Computed values

r2SCAN+rVV10 predicts that an unsupported 2-cation-layer ZrO2 (010) slab cleaved from the monoclinic P21/c phase (unpassivated) (remark: not checked against measurements; it may have no barrier to the lower form; only metastable) has a vertical distance from cation layer 1 to cation layer 2, counted from the face where the vacuum level is higher of 2.593 Å.
r2SCAN+rVV10 gives an unsupported 6-cation-layer (001) slab cleaved from ferroelectric o-HfO2 (Pca21) (polar axis [001], 1 NH3 added to each side of the 26 Å² surface cell, positive and negative refer to the as-cut polarization) (remark: not checked against measurements; the film left that phase as it relaxed, and what it became depends on the search) a cation interlayer distance d_1,2, counted from the positive polar face of 2.262 Å, a cation interlayer distance d_2,3, counted from the positive polar face of 2.824 Å, a cation interlayer distance d_3,4, counted from the positive polar face of 2.288 Å, a cation interlayer distance d_4,5, counted from the positive polar face of 2.825 Å and a cation interlayer distance d_5,6, counted from the positive polar face of 2.262 Å.
r2SCAN+rVV10 predicts that an unsupported (101) slab of rutile SnO2 (space group P42/mnm) containing 10 cation layers (unpassivated) (remark: not checked against measurements) has a cation-plane spacing d(1–2), numbered from the outermost plane, mean of top and bottom of 2.609 Å, a cation-plane spacing d(2–3), numbered from the outermost plane, mean of top and bottom of 2.667 Å, a cation-plane spacing d(3–4), numbered from the outermost plane, mean of top and bottom of 2.651 Å, a cation-plane spacing d(4–5), numbered from the outermost plane, mean of top and bottom of 2.656 Å and a cation-plane spacing d(5–6), numbered from the outermost plane, mean of top and bottom of 2.654 Å.
r2SCAN+rVV10 predicts that an isolated TiO2(101) slab of 3 cation layers cleaved from bulk anatase (I41/amd) (unpassivated) (remark: not checked against measurements) has a cation-plane spacing d(1–2), numbered from the outermost plane, mean of top and bottom of 3.503 Å.
r2SCAN+rVV10 gives a substrate-free Hf0.5Zr0.5O2 film 8 cation layers thick, cut parallel to the (001) plane of the tetragonal P42/nmc crystal (Miller indices referred to a 3.6 × 3.6 × 5.2 Å cell, alternating Hf and Zr planes, 2 O each replaced by 2 F per surface per 26 Å² cell) (remark: not checked against measurements; the film left that phase as it relaxed, and what it became depends on the search) a cation-plane spacing d(1–2), numbered from the outermost plane, mean of top and bottom of 2.559 Å, a cation-plane spacing d(2–3), numbered from the outermost plane, mean of top and bottom of 2.537 Å, a cation-plane spacing d(3–4), numbered from the outermost plane, mean of top and bottom of 2.541 Å and a cation-plane spacing d(4–5), numbered from the outermost plane, mean of top and bottom of 2.539 Å.
r2SCAN+rVV10 gives a free-standing (110) film of 16 cation layers cut from rock salt (Fm-3m) GaN (bare) (remark: not checked against measurements) a cation-plane spacing d(1–2), numbered from the outermost plane, mean of top and bottom of 1.490 Å, a cation-plane spacing d(2–3), numbered from the outermost plane, mean of top and bottom of 1.696 Å, a cation-plane spacing d(3–4), numbered from the outermost plane, mean of top and bottom of 1.772 Å, a cation-plane spacing d(4–5), numbered from the outermost plane, mean of top and bottom of 1.375 Å, a cation-plane spacing d(5–6), numbered from the outermost plane, mean of top and bottom of 1.550 Å and a cation-plane spacing d(6–7), numbered from the outermost plane, mean of top and bottom of 1.457 Å.
r2SCAN+rVV10 predicts that a free-standing (110) film of 10 cation layers cut from zinc blende (F-43m) AlN (indexed on a 4.4 × 4.4 × 4.4 Å cell, bare) (remark: not checked against measurements) has a cation-plane spacing d(1–2), numbered from the outermost plane, mean of top and bottom of 1.303 Å, a cation-plane spacing d(2–3), numbered from the outermost plane, mean of top and bottom of 1.603 Å, a cation-plane spacing d(3–4), numbered from the outermost plane, mean of top and bottom of 1.526 Å, a cation-plane spacing d(4–5), numbered from the outermost plane, mean of top and bottom of 1.548 Å and a cation-plane spacing d(5–6), numbered from the outermost plane, mean of top and bottom of 1.539 Å.
r2SCAN+rVV10 predicts that a free-standing (10-10) film of 6 cation layers cut from wurtzite (P63mc) ZnO (2×1 cell, with 2 HCl taken up on each face per 34 Å² cell) (remark: not checked against measurements) has a cation-plane spacing d(1–2), numbered from the outermost plane, mean of top and bottom of 2.901 Å, a cation-plane spacing d(2–3), numbered from the outermost plane, mean of top and bottom of 2.808 Å and a cation-plane spacing d(3–4), numbered from the outermost plane, mean of top and bottom of 2.802 Å.
r2SCAN+rVV10 gives an unsupported (110) slab of rutile GeO2 (space group P42/mnm) containing 4 cation layers (2×1 cell, with 2 × (O replaced by 2 F) on each face per 36 Å² cell) (remark: not checked against measurements) a cation-plane spacing d(1–2), numbered from the outermost plane, mean of top and bottom of 3.122 Å and a cation-plane spacing d(2–3), numbered from the outermost plane, mean of top and bottom of 3.108 Å.